Simulation summary

| crystal | symmetry | functional | result |
|---|---|---|---|
| Pt3IrSi2 | P-4m2 | AM05 | density of states N(E) averaged over approximately E_F ± 0.2 eV 0.149 states/eV per atom |
| PtTiGe | No. 187 | HSE06 hybrid DFT | density of states N(E) averaged over approximately E_F ± 0.2 eV 0.241 states/eV per atom; VRH shear modulus G 72.46 GPa; E_Hill 192.8 GPa; elastic constant C11 325.6 GPa; elastic constant C12 205.6 GPa; elastic constant C13 103.9 GPa |
| alpha-calcium | - | DFT (PBEsol) | density of states N(E) averaged over approximately E_F ± 0.2 eV 1.245 states/eV per atom; average v_F 3.532 10⁵ m/s; direction-averaged Drude plasma frequency 4.115 eV; direction-averaged ρλ 11.72 10⁻¹⁶ Ω m² |
| ZrTa2C | Cmmm | optPBE-vdW | density of states N(E) averaged over approximately E_F ± 0.2 eV 0.542 states/eV per atom; average v_F 3.592 10⁵ m/s |